{"formula": "Ru₅Nb₃WTi", "sg": "Pm, monoclinic", "xc": "SevenNet-l3i5 (machine-learned potential)", "atomic volume [Å3/atom]": 15.8}